r²SCAN ΔSCF predicts that an In atom (with a share of the trapped electrons; neighbours O at 2.07, 2.26 and 2.28 Å; nearest metal In at 2.93 Å; 2.61 Å from the defect) at interstitial H (charge -1; as a hydroxyl; nearest metals In at 2.6 Å, In at 2.6 Å, In at 2.7 Å, Zn at 2.9 Å and In at 2.9 Å) in In-Zn-O in the amorphous phase (In:Zn at. ratio 5:1) (remark: not checked against measurements; a learned potential made the glass; it may ionize in a larger cell; metals trap two of the electrons, and in HSE06 such forms are almost never as stable as charge +1; includes a lasting rearrangement of the glass; without the cell's charged background, about 0.2 eV higher per unit of positive charge) has a core-level In 3d binding-energy shift (relative to its element's mean in the defect-free film) of -0.13 eV.
LAK ΔSCF on r²SCAN geometries gives an In atom (neighbours O at 2.04, 2.04, 2.06 and 2.06 Å; nearest metal Ga at 3.16 Å; 2.24 Å from the defect) at an O vacancy (charge +2; the missing O was bonded to 2 In and 2 Zn; nearest metals Zn at 2.2 Å, In at 2.2 Å, Zn at 2.6 Å, In at 2.6 Å and Ga at 3.3 Å) in a-In–Ga–Zn–O with cation ratio In:Ga:Zn = 5:1:6 (remark: not checked against measurements; a learned potential made the glass; without the cell's charged background, about 0.2 eV higher per unit of positive charge) a core-level In 3d binding-energy shift (relative to its element's mean in the defect-free film) of 0.66 eV.